DFT results

We ran PBEsol ΔSCF on r²SCAN+rVV10 geometries on a C atom (bonded to 2 H, N and C; C-N 1.49 Å, C-C 1.52 Å) of intact adsorbed Hf(NEtMe)4 on α-cristobalite SiO₂(101) slab with a surface F density of 4.9 atoms/nm² (0.61 nm⁻² coverage) (remark: not checked against measurements) and found that its C 1s chemical shift referenced to the carbon atom bonded to 2 H, N and C in the free tetrakis(ethylmethylamido)hafnium molecule is 0.97 eV.